reconstructed clean β-Si3N4(0001) surface after adsorption of 0.7 HF molecules per nm², 1.50 nm² surface cell | r2SCAN+rVV10 (remark: from a provisional projection) | mean ICOHP of the intact back bonds to N before the modification (surface Si bonded to 1 F of the added atoms) -9.23 eV | mean ICOHP of the intact back bonds to N after the modification (surface Si bonded to 1 F of the added atoms) -7.93 eV
otherwise unpassivated AlN(10-10) surface, reaction GaCl3(g) + NH2* → NH(GaCl2)* + HCl(g) (exchange with a surface group; the two bonds swap partners) at a surface Al atom, next to an H-covered N atom, in-plane cell area 1.23 nm² | r2SCAN+rVV10 (remark: the reference surface relaxed to a lower form; the saddle covers only part of the step; the surface rearranged as it relaxed) | Ga-N distance at the transition state (a bond that the reaction forms) 2.05 Å | Cl-H distance at the transition state (a bond that the reaction forms) 1.43 Å | N-H distance at the transition state (a bond that the reaction breaks) 1.50 Å | Ga-Cl distance at the transition state (a bond that the reaction breaks) 3.21 Å | lower bound on the transition state's imaginary frequency 254 cm-1
reaction Rh(cod)Cp(g) + 23/2 O3(g) → Rh(s) + 13 CO2(g) + 17/2 H2O(g), cod: 1,5-cyclooctadiene | r2SCAN+rVV10//rev-vdW-DF2 (remark: this method missed its lab check, putting depositions too far uphill) | electronic reaction energy -91.85 eV | reaction free energy with each gas at 1 bar (200 °C) -97.57 eV | reaction free energy with each gas at 1 bar (300 °C) -98.87 eV | reaction free energy with each gas at 1 bar (400 °C) -100.14 eV
wurtzite ZnO (space group P63mc), complex formed by a Cu-on-Zn substitution and a Mg-on-Zn substitution (Cu_Zn–Mg_Zn), charge 0, spin 1/2, about C1 symmetry, nucleus: Cu with 4 O at 1.89 to 2.04 Å, part of the defect and with the most spin | DFT-HSE06 (remark: transition-metal guests' couplings missed their lab check; the orbital term is left out, and may be large) | axial ⁶³Cu hyperfine coupling b (A∥ = a + 2b) 285 MHz